Simulation summary

Crystal & Space group & Case & Theory & Remark & Result \\
\hline
Hf2Sn2PtSe10 & Cm & - & rev-vdW-DF2 & - & directional harmonic mean hole mass ⟨1/m$_{h}$*⟩⁻¹ 0.423 m_0 \\
monoclinic VB$_{3}$ & C2/m & - & MACE-MPA-0 (machine-learned potential) & - & volume 7.9 Å³ per atom \\
trigonal Al$_{2}$GaB$_{3}$N$_{6}$ & P31m & - & HSE06@PBE & - & calculated lowest direct bandgap 5.527 eV \\
Ag2Nb3Se6Te & Amm2 & (010) surface, 10.2 Å film & DFT-PBEsol & doubtful & work function 4.21 eV \\
IrBiO$_{4}$ & - & (001)-oriented film, approximately 7 Å thick, indexed in the unit cell of the ordered structure & DFT-PBEsol & - & DOS near E$_{F}$ (about ±0.2 eV) 0.626 states/eV per atom \\
xifengite (Fe$_{5}$Si$_{3}$) & - & palladium replacing iron (15-fold site), 1 in every 20 substituted & r2SCAN+rVV10 & - & substitution energy -0.61 eV \\
monoclinic Ga$_{5}$Al$_{7}$ & C2/m & (100)-oriented surface, 6.6 Å thick film & DFT-r2SCAN & - & calculated VBM–CBM gap 0.00 eV \\
hexagonal ScTi$_{3}$ & P6$_{3}$/mmc & - & DFT-r2SCAN & - & cell parameter a 6.077 Å; lattice constant c 4.716 Å \\
GdBi2O4Cl & P4/mmm & Te substituting for Cl, 1 in 4 & DFT-HSE06 & doubtful & highest spin magnetic moment among all atomic sites 6.841 μB \\
triclinic Bi$_{4}$Ta$_{2}$O$_{11}$ & P$\bar{1}$ & - & DFT-HSE06 & - & calculated widest gap in the density of states around E$_{F}$ 4.111 eV; calculated E$_{gap}$ (HOMO-LUMO) 4.111 eV \\
tetragonal ScTi$_{2}$Ga$_{4}$ & I4/mmm & (101)-oriented surface, 8.3 Å thick film & r2SCAN+SOC & - & calculated VBM–CBM gap 0.00 eV \\
tetragonal CrPdAg$_{2}$ & P4/mmm & - & DFT-PBEsol & - & volume 15.6 Å³ per atom \\